TiSnO4 (I-4m2); r2SCAN; ion-clamped dielectric constant: 4.84; min. optical phonon freq. (Γ point): 100 cm^-1; ω_max(Γ) with LO–TO splitting: 823 cm^-1
orthorhombic CaCuGa (Pnma); r2SCAN; width of the hyperbolic energy window: 0.00 eV; C*: 2; CIE L*: 81; a* (+ red, − green): -2; CIELAB yellow-blue coordinate b*: 0.00; plasma energy (minimum over polarisation directions): 3.50 eV
tetragonal LuAgTe2 (I4_1/amd); r²SCAN+rVV10; density ρ: 8.01 g cm⁻³; decomposition energy ΔE_d (compound minus competing phases): 79 meV per atom; atomization energy per atom: 4.11 eV/atom; vs experiment: LuAgTe2 (trigonal, CuScS2 type, P3m1): density 8.06 g/cm³ (X-ray)
orthorhombic LiPtSb (Pnma); r2SCAN; magnetic moment per atom: 0.00 μB/atom
tetragonal RbMg2As2H (I4mm); r²SCAN with independent particles and r²SCAN's gap; ε_∞ (IPA): 6.48; polarization anisotropy of the absorption onset: 0.44 eV
rhombohedral NiMn2F6 (R3); PBE+U; heat of formation: -2.75 eV/atom
Ba3CaMoO7 (P2/m); an independent-particle absorption spectrum (r²SCAN, shifted to HSE06's gap); birefringence at 589 nm: 0.026; refractive index n (λ = 589 nm): 2.18; calculated absorption onset offset E_onset − E_g: 0.37 eV
orthorhombic TiOCl (Pmmn); r²SCAN, from the optical spectrum; Drude plasma frequency: 3.18 eV
rhombohedral LuPaO4 (R-3m), temperature: 300; r2SCAN; lattice contribution to the thermal conductivity at 300 K, maximized over direction (Boltzmann equation, r2SCAN functional): 7.16 W/(m·K); isotope-pure κ_ph at T = 300 K, averaged over directions (BTE, r2SCAN): 6.95 W/(m·K); four-phonon (4ph) share of scattering among the phonons responsible for heat transport at 300 K from the Peierls–Boltzmann equation in r2SCAN: 7 %; phonon MFP at 50% of cumulative κ_L at 300 K from the Boltzmann transport equation with r2SCAN: 15.9 nm
trigonal Zr3RuRhBi3 (P3m1); the learned potential PET-MAD, at its own relaxed structure and not DFT's; mean atomic volume of the MLFF-optimized structure: 23.56 Å^3/atom; MLFF-predicted E_form after MLFF relaxation: -0.543 eV/atom; ML-potential decomposition energy (negative if stable, all structures relaxed with the same potential): 87 meV per atom
RbKAu4 (Cmcm); r²SCAN+rVV10; atomic volume: 28.1 Å^3/atom
tetragonal RaBaSn2O6 (P4/mmm); r2SCAN; magnetic moment per atom: 0.00 μB/atom